First-principles data

Within r²SCAN, Sn7Ti3O20 in Cmmm is found to have a phonon thermal conductivity κ_ph in the direction where it is highest, from the Boltzmann equation with r2SCAN at 300 K of 18.71 W/(m·K). Within r²SCAN, Ca2Cd3Se4S in I-4m2 is found to have a phonon thermal conductivity κ_ph in the direction where it is highest, from the Boltzmann equation with r2SCAN at 300 K of 3.58 W/(m·K). Within r²SCAN, Sr3Ga3TaSi2O14 in P321 is found to have a phonon thermal conductivity κ_ph in the direction where it is highest, from the Boltzmann equation with r2SCAN at 300 K of 2.39 W/(m·K). Ca2Ge3O8 in C2/m was studied in r²SCAN, where its phonon thermal conductivity κ_ph in the direction where it is highest, from the Boltzmann equation with r2SCAN at 300 K equals 10.13 W/(m·K). Within r2SCAN+rVV10, SnP2Se6 in R3 is found to have a phonon thermal conductivity κ_ph in the direction where it is highest, from the Boltzmann equation with r2SCAN at 300 K of 2.89 W/(m·K). Within r²SCAN, VMg2O3 in I4/mmm (temperature: 300) (remark: without scattering by spins) is found to have a phonon thermal conductivity κ_ph in the direction where it is highest, from the Boltzmann equation with r2SCAN at 300 K of 38.84 W/(m·K), a directionally averaged lattice thermal conductivity κ_l at 300 K for a monoisotopic composition (Peierls–Boltzmann equation, r2SCAN) of 34.83 W/(m·K), an a-axis lattice thermal conductivity at 300 K (r2SCAN, phonon BTE) of 38.84 W/(m·K), a component of the lattice thermal conductivity tensor along b at 300 K (DFT-r2SCAN, BTE) of 38.84 W/(m·K) and a phonon thermal conductivity along the c axis at 300 K from r2SCAN Boltzmann transport calculations of 22.78 W/(m·K). Within r²SCAN, half-Heusler PdLuSb is found to have a phonon thermal conductivity κ_ph in the direction where it is highest, from the Boltzmann equation with r2SCAN at 300 K of 7.79 W/(m·K). GaAsO4 in C222_1 was studied in r²SCAN, where its phonon thermal conductivity κ_ph in the direction where it is highest, from the Boltzmann equation with r2SCAN at 300 K equals 5.59 W/(m·K). Within r²SCAN, Cu2B2Te3Se in C2 is found to have a phonon thermal conductivity κ_ph in the direction where it is highest, from the Boltzmann equation with r2SCAN at 300 K of 8.91 W/(m·K). Within r²SCAN, CaGaON in Pca21 is found to have a phonon thermal conductivity κ_ph in the direction where it is highest, from the Boltzmann equation with r2SCAN at 300 K of 8.43 W/(m·K). Within r²SCAN, HgGa4As4Se in Cm (temperature: 300, grain: 20) is found to have a phonon thermal conductivity κ_ph in the direction where it is highest, from the Boltzmann equation with r2SCAN at 300 K of 5.24 W/(m·K), a directionally averaged lattice thermal conductivity κ_l at 300 K for a monoisotopic composition (Peierls–Boltzmann equation, r2SCAN) of 3.98 W/(m·K), a relative weight of four-phonon processes in the scattering of heat-conducting phonons at 300 K (r2SCAN Boltzmann transport) of 17.8 %, a MFP below which phonons contribute 50% of κ_lat at 300 K (r²SCAN, BTE) of 33.7 nm, an a-axis lattice thermal conductivity at 300 K (r2SCAN, phonon BTE) of 3.58 W/(m·K) and a component of the lattice thermal conductivity tensor along b at 300 K (DFT-r2SCAN, BTE) of 5.24 W/(m·K). SnCu2Se2S in Cc (temperature: 300) was studied in r²SCAN (remark: without scattering by electrons), where its phonon thermal conductivity κ_ph in the direction where it is highest, from the Boltzmann equation with r2SCAN at 300 K equals 6.71 W/(m·K), its directionally averaged lattice thermal conductivity κ_l at 300 K for a monoisotopic composition (Peierls–Boltzmann equation, r2SCAN) equals 6.35 W/(m·K), its a-axis lattice thermal conductivity at 300 K (r2SCAN, phonon BTE) equals 6.70 W/(m·K), its component of the lattice thermal conductivity tensor along b at 300 K (DFT-r2SCAN, BTE) equals 6.03 W/(m·K) and its phonon thermal conductivity along the c axis at 300 K from r2SCAN Boltzmann transport calculations equals 6.26 W/(m·K). Within r²SCAN, BiGeSbO6 in P312 is found to have a phonon thermal conductivity κ_ph in the direction where it is highest, from the Boltzmann equation with r2SCAN at 300 K of 6.99 W/(m·K). Within r²SCAN, Cd2HgS3 in Cmc2_1 (temperature: 300) is found to have a phonon thermal conductivity κ_ph in the direction where it is highest, from the Boltzmann equation with r2SCAN at 300 K of 1.77 W/(m·K), a directionally averaged lattice thermal conductivity κ_l at 300 K for a monoisotopic composition (Peierls–Boltzmann equation, r2SCAN) of 1.62 W/(m·K), a relative weight of four-phonon processes in the scattering of heat-conducting phonons at 300 K (r2SCAN Boltzmann transport) of 30.7 %, a MFP below which phonons contribute 50% of κ_lat at 300 K (r²SCAN, BTE) of 23.1 nm, an a-axis lattice thermal conductivity at 300 K (r2SCAN, phonon BTE) of 1.48 W/(m·K) and a component of the lattice thermal conductivity tensor along b at 300 K (DFT-r2SCAN, BTE) of 1.58 W/(m·K). dolomite-type MgSnB2O6 was studied in r²SCAN, where its phonon thermal conductivity κ_ph in the direction where it is highest, from the Boltzmann equation with r2SCAN at 300 K equals 17.65 W/(m·K). Cu2ZnIn2S5 in C2221 (temperature: 300) was studied in r²SCAN, where its phonon thermal conductivity κ_ph in the direction where it is highest, from the Boltzmann equation with r2SCAN at 300 K equals 7.76 W/(m·K), its directionally averaged lattice thermal conductivity κ_l at 300 K for a monoisotopic composition (Peierls–Boltzmann equation, r2SCAN) equals 7.40 W/(m·K), its relative weight of four-phonon processes in the scattering of heat-conducting phonons at 300 K (r2SCAN Boltzmann transport) equals 16.8 %, its MFP below which phonons contribute 50% of κ_lat at 300 K (r²SCAN, BTE) equals 180.6 nm, its a-axis lattice thermal conductivity at 300 K (r2SCAN, phonon BTE) equals 6.90 W/(m·K) and its component of the lattice thermal conductivity tensor along b at 300 K (DFT-r2SCAN, BTE) equals 7.76 W/(m·K). Within r2SCAN+rVV10, ordered Mg0.5Zn0.5Te in P-4m2 is found to have a phonon thermal conductivity κ_ph in the direction where it is highest, from the Boltzmann equation with r2SCAN at 300 K of 12.40 W/(m·K) and a gain in phonon thermal conductivity at 300 K on removing isotope scattering (r2SCAN with a dispersion correction) of 3.7 %. Within r2SCAN+D4, GaS in R3m is found to have a phonon thermal conductivity κ_ph in the direction where it is highest, from the Boltzmann equation with r2SCAN at 300 K of 40.69 W/(m·K). CdLiRbSe2 in I-4m2 was studied in r²SCAN, where its phonon thermal conductivity κ_ph in the direction where it is highest, from the Boltzmann equation with r2SCAN at 300 K equals 1.36 W/(m·K). Within r²SCAN, Zn5In2Te8 in I-4m2 is found to have a phonon thermal conductivity κ_ph in the direction where it is highest, from the Boltzmann equation with r2SCAN at 300 K of 4.23 W/(m·K). Within r2SCAN+rVV10, La2CaS4 in I-42d is found to have a phonon thermal conductivity κ_ph in the direction where it is highest, from the Boltzmann equation with r2SCAN at 300 K of 2.10 W/(m·K). Within r²SCAN, SnLa2Se in R-3m (temperature: 300) (remark: without scattering by electrons; metallic, and in good metals electrons carry most of the heat; the lattice part leaves out scattering by electrons, so may be too high) is found to have a phonon thermal conductivity κ_ph in the direction where it is highest, from the Boltzmann equation with r2SCAN at 300 K of 7.55 W/(m·K), a directionally averaged lattice thermal conductivity κ_l at 300 K for a monoisotopic composition (Peierls–Boltzmann equation, r2SCAN) of 7.58 W/(m·K), an a-axis lattice thermal conductivity at 300 K (r2SCAN, phonon BTE) of 7.55 W/(m·K), a component of the lattice thermal conductivity tensor along b at 300 K (DFT-r2SCAN, BTE) of 7.55 W/(m·K) and a phonon thermal conductivity along the c axis at 300 K from r2SCAN Boltzmann transport calculations of 7.26 W/(m·K). FeTiTe in F-43m was studied in r²SCAN, where its phonon thermal conductivity κ_ph in the direction where it is highest, from the Boltzmann equation with r2SCAN at 300 K equals 24.16 W/(m·K). Ag2CdSiTe3S in Cm was studied in r²SCAN, where its phonon thermal conductivity κ_ph in the direction where it is highest, from the Boltzmann equation with r2SCAN at 300 K equals 0.81 W/(m·K). CaGeB2O6 in R-3 was studied in r²SCAN, where its phonon thermal conductivity κ_ph in the direction where it is highest, from the Boltzmann equation with r2SCAN at 300 K equals 15.45 W/(m·K). Cu2PbO2 in C2/c was studied in r²SCAN, where its phonon thermal conductivity κ_ph in the direction where it is highest, from the Boltzmann equation with r2SCAN at 300 K equals 3.43 W/(m·K). Cu2SrGeSe4 in Ama2 was studied in r2SCAN+rVV10, where its phonon thermal conductivity κ_ph in the direction where it is highest, from the Boltzmann equation with r2SCAN at 300 K equals 1.72 W/(m·K). Within r²SCAN, ThGeO4 in I41/amd is found to have a phonon thermal conductivity κ_ph in the direction where it is highest, from the Boltzmann equation with r2SCAN at 300 K of 12.19 W/(m·K). Within r²SCAN, Zn3LiNaO4 in Cm is found to have a phonon thermal conductivity κ_ph in the direction where it is highest, from the Boltzmann equation with r2SCAN at 300 K of 3.85 W/(m·K). Within r²SCAN, CaB2C2 in I4/mcm is found to have a phonon thermal conductivity κ_ph in the direction where it is highest, from the Boltzmann equation with r2SCAN at 300 K of 44.67 W/(m·K). Mg4TeSe2S in P-4m2 was studied in r²SCAN, where its phonon thermal conductivity κ_ph in the direction where it is highest, from the Boltzmann equation with r2SCAN at 300 K equals 12.36 W/(m·K). Within r²SCAN, TaCuO3 in C2/m is found to have a phonon thermal conductivity κ_ph in the direction where it is highest, from the Boltzmann equation with r2SCAN at 300 K of 5.03 W/(m·K).